First-principles data

Formula	Space group	Method	Remark	Result
Ti3VPd12	P4/mmm	r2SCAN	-	mean Bader charge (Ti) 1.59 e; mean Bader charge (V) 1.25 e; mean Bader charge (Pd) -0.50 e
F6 Fe1 Zr1	P-1, No. 2	r2SCAN+U	-	bulk modulus 8 GPa
Cu2 Mo1 O4	Fddd, No. 70	r2SCAN	-	r2SCAN gap without the coupling 0.97 eV
In12 Mg3 Sn1	P4/mmm, No. 123	r2SCAN	-	mean Bader basin volume (Mg) 8.7 Å³; mean Bader basin volume (In) 28.7 Å³; mean Bader basin volume (Sn) 28.3 Å³
P4 Rh7 Y2	Pmn2_1, No. 31	r2SCAN	-	formation energy -1.11 eV/atom
magnesium polonide	F-43m, No. 216	r2SCAN+rVV10	-	calculated band gap 1.74 eV
Cr1 Cs1 F6 K2	P2_1/c, No. 14	r2SCAN+U	-	calculated band gap 4.23 eV
Br4 Cs2 O2 Os1	I4/mmm, No. 139	r2SCAN+rVV10 shifted to the HSE06 gap	-	refractive index at long wavelengths 1.94; electronic permittivity 3.76; refractive index at 589 nm 2.02; birefringence at long wavelengths 0.077; birefringence at 589 nm 0.087; Abbe number 15
F6 K1 Sr2	Immm, No. 71	r2SCAN	-	nearest neighbours (F–F) 1.96 Å; nearest neighbours (Sr–F) 2.45 Å; nearest neighbours (K–F) 2.70 Å
La4 Rh1 S1 Se2	P2/m, No. 10	r2SCAN+rVV10	-	elastic constant (C11) 93.5 GPa; elastic constant (C12) 54.2 GPa; elastic constant (C13) 48.6 GPa; elastic constant (C22) 121 GPa; elastic constant (C23) 59.5 GPa; elastic constant (C33) 107 GPa
Y3Co8Ga	R3m	r2SCAN	-	volume 14.8 Å³/atom
Ga4 Pt6 Sr1	P-6m2, No. 187	r2SCAN	-	states at the Fermi level per eV per atom of its element (Sr 4d) 0.38; states at the Fermi level per eV per atom of its element (Pt 5d) 0.27; states at the Fermi level per eV per atom of its element (Ga 4s) 0.068; states at the Fermi level per eV per atom of its element (Ga 4p) 0.28
As5 Ba8 F1	I-4, No. 82	r2SCAN+rVV10	-	electron density of states mass 0.56 m_e; effective density of conduction states at 300 K 1e+19 per cm³; distance to the next conduction band 0.20 eV; hole mass 0.84 m_e; hole density of states mass 2.0 m_e; effective density of valence states at 300 K 7e+19 per cm³
VGa	P4/mmm	r2SCAN	-	unscreened plasma energy of free electrons 4.47 eV; least unscreened plasma energy over polarisations 4.14 eV; lowest plasmon 16.04 eV; sunlight absorbed by an opaque piece 50 %; daylight through a 10 nm film 20 %; width of hyperbolic range 0.00 eV
Ac1 Ba1 F5	C2/c, No. 15	HSE06	-	calculated band gap 8.70 eV
Ga2 Hf2 Rh1	P4/mbm, No. 127	r2SCAN	elastically unstable	elastic constant (C11) 87.1 GPa; elastic constant (C12) 295 GPa; elastic constant (C13) 104 GPa; elastic constant (C33) 231 GPa; elastic constant (C44) 110 GPa; elastic constant (C66) 98.8 GPa